baddeleyite-type hafnium dioxide, W_Hf-Lu_Hf, charge 0, spin 1/2, about C1 symmetry, nucleus: O with 1 W at 1.93 Å and 2 Hf at 2.15 to 2.17 Å, 1.93 Å from the atom with the most spin
functional: r²SCAN on HSE06 geometries
remark: in a test radical the isotropic part was over 25% off the all-electron value
¹⁷O Fermi contact term: -0.05 MHz
A_dip(¹⁷O) (A∥ = A_iso + 2A_dip): -5.42 MHz